{"formula": "wurtzite BP (10-10) surface", "case": "thickness t = 5.5 Å", "xc": "PET-OMAD-S (machine-learned potential)", "surface energy [J/m²]": 1.69}
{"formula": "TaNbC2", "sg": "P4/mmm", "case": "(110) surface, 6.7 Å film", "xc": "PET-OMat-S (machine-learned potential)", "surface energy [J/m²]": 1.20}
{"formula": "antifluorite SnMg2 (111) surface", "case": "thickness t = 7.8 Å", "xc": "optB88-vdW", "surface energy [J/m²]": 0.59}
{"formula": "ordered Hf0.5Zr0.5C (10-10) surface", "sg": "No. 166", "case": "thickness t = 5.7 Å", "xc": "DFT (PBEsol)", "surface energy [J/m²]": 4.06}
{"formula": "GaInS3 (11-20) surface", "sg": "No. 161", "case": "thickness t = 12.7 Å", "xc": "WC", "remark": "doubtful: it includes the strain energy of another functional's geometry", "surface energy [J/m²]": 0.31}
{"formula": "SnPd2Li (110) surface", "sg": "No. 225", "case": "thickness t = 4.5 Å", "xc": "RPBE", "remark": "doubtful: it includes the strain energy of another functional's geometry", "surface energy [J/m²]": 0.75}
{"formula": "SiGe5C6 (10-10) surface", "sg": "No. 157", "case": "thickness t = 14.3 Å", "xc": "rVV10", "remark": "doubtful: it includes the strain energy of another functional's geometry", "surface energy [J/m²]": 0.82}
{"formula": "NiTeSe (11-20) surface", "sg": "No. 156", "case": "thickness t = 3.7 Å", "xc": "PET-OMat-S (machine-learned potential)", "surface energy [J/m²]": 0.35}
{"formula": "rock-salt SnAs (001) surface", "case": "thickness t = 14.3 Å", "xc": "DFT (PBEsol)", "surface energy [J/m²]": 0.43}
{"formula": "BiPb (110) surface", "sg": "No. 123", "case": "thickness t = 12.5 Å", "xc": "PET-OMat-S (machine-learned potential)", "surface energy [J/m²]": 0.27}
{"formula": "delta′-Ti2N (001) surface", "case": "thickness t = 8.8 Å", "xc": "DFT (PBEsol)", "surface energy [J/m²]": 2.14}
{"formula": "α-quartz SiO2 (0001) surface", "case": "thickness t = 7.4 Å", "xc": "MACE-MPA-0 (machine-learned potential)", "surface energy [J/m²]": 2.20, "experimental value": "SiO2 (quartz, P3121): mean surface energy = 0.78 J/m² (powder)"}
{"formula": "Ta", "sg": "Im-3m", "case": "(110) surface, 4.6 Å film", "xc": "EAM (force field)", "surface energy [J/m²]": 1.75, "experimental value": "Ta (Im-3m): mean surface energy = 2.5 J/m² (at the melting point)"}
{"formula": "beta-NiH (001) surface", "case": "thickness t = 7.3 Å", "xc": "DFT (PBEsol)", "surface energy [J/m²]": 1.55}
{"formula": "Ta2Si (101) surface", "sg": "No. 140", "case": "thickness t = 9.8 Å", "xc": "PW91", "remark": "doubtful: it includes the strain energy of another functional's geometry", "surface energy [J/m²]": 2.51}
{"formula": "MoNb (010) surface", "sg": "No. 65", "case": "thickness t = 13.6 Å", "xc": "DFT (PBE)", "remark": "doubtful: it includes the strain energy of another functional's geometry", "surface energy [J/m²]": 2.52}
{"formula": "AuCu2Sn", "sg": "Ama2", "case": "(100) surface, 6.7 Å film", "xc": "DFT (PBE)", "surface energy [J/m²]": 0.79}
{"formula": "hcp Sc (10-10) surface", "sg": "No. 194", "case": "thickness t = 17.2 Å", "xc": "DFT (PBEsol)", "remark": "doubtful: it includes the strain energy of another functional's geometry", "surface energy [J/m²]": 1.30}
{"formula": "CaFCl (11-20) surface", "sg": "No. 194", "case": "thickness t = 9.8 Å", "xc": "r²SCAN+rVV10", "surface energy [J/m²]": 0.78}
{"formula": "ZrTiSi2", "sg": "Pmn21", "case": "(100) surface, 5.6 Å film", "xc": "PET-MAD-S 1.6 (machine-learned potential)", "surface energy [J/m²]": 1.97}
{"formula": "MoVGe4 (100) surface", "sg": "No. 11", "case": "thickness t = 6.3 Å", "xc": "DFT (PBE)", "remark": "doubtful: it includes the strain energy of another functional's geometry", "surface energy [J/m²]": 1.64}
{"formula": "WZ InAs (11-20) surface", "case": "thickness t = 6.4 Å", "xc": "PBEsol+D3(BJ)", "remark": "doubtful: it includes the strain energy of another functional's geometry", "surface energy [J/m²]": 0.76, "experimental value": "InAs (F-43m): surface energy = 0.43 J/m² (single crystal, (110) face, indentation)"}
{"formula": "CuPt-ordered Ga0.5Al0.5As (11-20) surface", "case": "thickness t = 6.0 Å", "xc": "DFT-LDA", "surface energy [J/m²]": 0.90}
{"formula": "BiSi2NbO8", "sg": "I-4m2", "case": "(100) surface, 6.8 Å film", "xc": "SevenNet-0 (machine-learned potential)", "surface energy [J/m²]": 0.39}
{"formula": "Cu5Ir (100) surface", "sg": "No. 12", "case": "thickness t = 12.5 Å", "xc": "PET-OMat-S (machine-learned potential)", "surface energy [J/m²]": 1.62}
{"formula": "Au2NiPd (110) surface", "sg": "No. 123", "case": "thickness t = 4.1 Å", "xc": "EAM (force field)", "surface energy [J/m²]": 1.34}
{"formula": "NiCuAl2", "sg": "P4/mmm", "case": "(110) surface, 4.1 Å film", "xc": "DFT (PBE)", "remark": "doubtful: it includes the strain energy of another functional's geometry", "surface energy [J/m²]": 1.28}
{"formula": "InAlN2", "sg": "P3m1", "case": "(11-20) surface, 9.9 Å film", "xc": "MACE-MPA-0 (machine-learned potential)", "surface energy [J/m²]": 1.27}
{"formula": "D022 Al3Zr (100) surface", "case": "thickness t = 7.9 Å", "xc": "DFT (PBEsol)", "remark": "doubtful: it includes the strain energy of another functional's geometry", "surface energy [J/m²]": 1.94}
{"formula": "Cd (001) surface", "sg": "No. 139", "case": "thickness t = 4.3 Å", "xc": "PET-OMAD-S (machine-learned potential)", "surface energy [J/m²]": 0.78, "experimental value": "Cd (phase not stated): mean surface energy = 0.67 J/m² (573 K)"}
{"formula": "Fe (001) surface", "sg": "No. 229", "case": "thickness t = 13.8 Å", "xc": "WC", "remark": "doubtful: it includes the strain energy of another functional's geometry", "surface energy [J/m²]": 3.11, "experimental value": "Fe (Im-3m): mean surface energy = 1.95 J/m²"}
{"formula": "Ga3PSb2 (100) surface", "sg": "No. 119", "case": "thickness t = 6.3 Å", "xc": "PBEsol+D3", "remark": "doubtful: it includes the strain energy of another functional's geometry", "surface energy [J/m²]": 0.78}